crystal; space group; case; theory; remark; result
monoclinic hafnium dioxide; P2_1/c; B(i), M_tot = 1 μ_B at q = -2, M_tot = 0 μ_B at q = -3, metastable state at q = -2; HISS; "one charge is never the lowest (negative U); such values missed their lab check"; "relaxation energy in charge state -2, from the equilibrium geometry of charge state -3 0.97 eV; SHR in charge state -2, from the geometry of charge state -3 29; effective harmonic phonon energy of the q = -2 potential energy curve in the -2/-3 configuration coordinate diagram 27 meV; relaxation energy in charge state -3, from the equilibrium geometry of charge state -2 0.97 eV; SHR in charge state -3, from the geometry of charge state -2 27; effective harmonic phonon energy of the q = -3 potential energy curve in the -2/-3 configuration coordinate diagram 29 meV"
β-Si3N4; P63/m; Sb on Si's site, net spin 1 μB at charge 0 and 0 μB at charge -1, in a metastable form at charge -1; DD-r²SCAN; "one charge is never the lowest (negative U); such values missed their lab check"; "relaxation energy in charge state 0, from the equilibrium geometry of charge state -1 1.16 eV; SHR in charge state 0, from the geometry of charge state -1 30; effective harmonic phonon energy of the q = 0 potential energy curve in the 0/-1 configuration coordinate diagram 33 meV; relaxation energy in charge state -1, from the equilibrium geometry of charge state 0 1.19 eV; SHR in charge state -1, from the geometry of charge state 0 27; effective harmonic phonon energy of the q = -1 potential energy curve in the 0/-1 configuration coordinate diagram 39 meV"
quartz (silicon dioxide); P3_221; Vac(O)–As(Si) pair, spin magnetic moments of 1 and 0 μB in charge states 0 and -1, respectively; HSE; such values missed their lab check; "relaxation energy in charge state 0, from the equilibrium geometry of charge state -1 1.53 eV; SHR in charge state 0, from the geometry of charge state -1 56; effective harmonic phonon energy of the q = 0 potential energy curve in the 0/-1 configuration coordinate diagram 22 meV; relaxation energy in charge state -1, from the equilibrium geometry of charge state 0 1.60 eV; SHR in charge state -1, from the geometry of charge state 0 53; effective harmonic phonon energy of the q = -1 potential energy curve in the 0/-1 configuration coordinate diagram 25 meV"
diamond cubic silicon; -; Au(Si), spin magnetic moments of 1 and 0 μB in charge states 0 and -1, respectively; r²SCAN; "the spin is unsure; such values missed their lab check"; "relaxation energy in charge state 0, from the equilibrium geometry of charge state -1 0.07 eV; SHR in charge state 0, from the geometry of charge state -1 3.8; effective harmonic phonon energy of the q = 0 potential energy curve in the 0/-1 configuration coordinate diagram 19 meV; relaxation energy in charge state -1, from the equilibrium geometry of charge state 0 0.10 eV; SHR in charge state -1, from the geometry of charge state 0 4.9; effective harmonic phonon energy of the q = -1 potential energy curve in the 0/-1 configuration coordinate diagram 20 meV"
IGZO (InGaZnO4); P2/m; P(O), cation-ordered cell, O site with 3 In + 1 Zn neighbours and average bond length 2.12 Å, M = 1 μB at charge +4, M = 0 μB at charge +3; HSE; "it has rearranged away from the named sites; one charge is never the lowest (negative U); an unsure charge correction; from an extrapolated curve; such values missed their lab check"; relaxation energy in charge state +3, from the equilibrium geometry of charge state +4 1.03 eV
wurtzite gallium(III) nitride; -; Vac(Ga)–Sc(Ga) pair, spin magnetic moments of 3 and 2 μB in charge states 0 and -1, respectively; DD-r²SCAN; "the spin is unsure; such values missed their lab check"; "relaxation energy in charge state 0, from the equilibrium geometry of charge state -1 0.57 eV; SHR in charge state 0, from the geometry of charge state -1 15; effective harmonic phonon energy of the q = 0 potential energy curve in the 0/-1 configuration coordinate diagram 33 meV; relaxation energy in charge state -1, from the equilibrium geometry of charge state 0 0.62 eV; SHR in charge state -1, from the geometry of charge state 0 16; effective harmonic phonon energy of the q = -1 potential energy curve in the 0/-1 configuration coordinate diagram 34 meV"